Computed values

Ti2PbBaO6 in Pmm2, ε_biax = -3% in the (001) plane by GGA-PBEsol (remark: doubtful) → hole mass (harmonic mean over directions) 1.361 m_e
PdAu2Bi in P3m1, at 8 GPa by r2SCAN meta-GGA (remark: doubtful) → lattice constant c 8.668 Å, mean distance to the nearest neighbour 2.766 Å